Computed values

Within PBEsol+DMFT, MnCd₂SbO₆ (C2/m) (remark: not the ground state) is found to have a maximum long-time d-shell magnetic moment in the paramagnetic phase of 3.904 Bohr magnetons and a largest instantaneous d-shell moment m_inst of 3.981 Bohr magnetons.
Within PBEsol+DMFT, substitutional rhodium on the silicon site in orthorhombic SiS₂ (25% Rh substitution) is found to have a maximum long-time d-shell magnetic moment in the paramagnetic phase of 0.569 Bohr magnetons and a largest instantaneous d-shell moment m_inst of 1.331 Bohr magnetons.
Within PBEsol+DMFT, TaNbC2 (I41/amd) is found to have a maximum long-time d-shell magnetic moment in the paramagnetic phase of 0.031 Bohr magnetons, a largest instantaneous d-shell moment m_inst of 1.651 Bohr magnetons and a mass enhancement m*/m of 1.034.
A neutral oxygen-site vacancy (5-fold site) in Mn₂K₃O₈ (R-3m) (supercell size: 26 atoms) was studied in PBEsol+DMFT, where its maximum long-time d-shell magnetic moment in the paramagnetic phase equals 1.696 Bohr magnetons and its largest instantaneous d-shell moment m_inst equals 2.247 Bohr magnetons.
The (001) surface of Ti5MoMn6 (Immm) (6.2 Å film) was studied in PBEsol+DMFT, where its maximum long-time d-shell magnetic moment in the paramagnetic phase equals 1.293 Bohr magnetons, its largest instantaneous d-shell moment m_inst equals 2.359 Bohr magnetons and its mass enhancement m*/m equals 1.943.
Pt₄MoHfSi₆ (Pm) was studied in PBEsol+DMFT, where its maximum long-time d-shell magnetic moment in the paramagnetic phase equals 0.000 Bohr magnetons and its largest instantaneous d-shell moment m_inst equals 1.687 Bohr magnetons.
Within PBEsol+DMFT, AlFeRuTi (F-43m) is found to have a maximum long-time d-shell magnetic moment in the paramagnetic phase of 0.627 Bohr magnetons, a largest instantaneous d-shell moment m_inst of 1.807 Bohr magnetons and a mass enhancement m*/m of 1.499.
NiCu₂AsS₄ (I-42m) was studied in PBEsol+DMFT, where its maximum long-time d-shell magnetic moment in the paramagnetic phase equals 0.500 Bohr magnetons, its largest instantaneous d-shell moment m_inst equals 1.063 Bohr magnetons and its mass enhancement m*/m equals 2.041.
Within PBEsol+DMFT, V2Pt9Au (P4/mmm) is found to have a maximum long-time d-shell magnetic moment in the paramagnetic phase of 0.792 Bohr magnetons and a largest instantaneous d-shell moment m_inst of 1.994 Bohr magnetons.
Within PBEsol+DMFT, substitutional palladium on the aluminum site in cubic double perovskite TaAlSr₂O₆ (on 1 of 4 sublattice sites) is found to have a maximum long-time d-shell magnetic moment in the paramagnetic phase of 0.531 Bohr magnetons and a largest instantaneous d-shell moment m_inst of 1.208 Bohr magnetons.
Within PBEsol+DMFT, the (010) surface of BaVSn2F8 (P-1) (11.0 Å film) is found to have a maximum long-time d-shell magnetic moment in the paramagnetic phase of 2.960 Bohr magnetons and a largest instantaneous d-shell moment m_inst of 2.998 Bohr magnetons.
Within PBEsol+DMFT, substitutional cobalt on the chromium site in Au₅Cr (Cmmm) (on 1 of 4 sublattice sites) is found to have a maximum long-time d-shell magnetic moment in the paramagnetic phase of 4.472 Bohr magnetons and a largest instantaneous d-shell moment m_inst of 4.535 Bohr magnetons.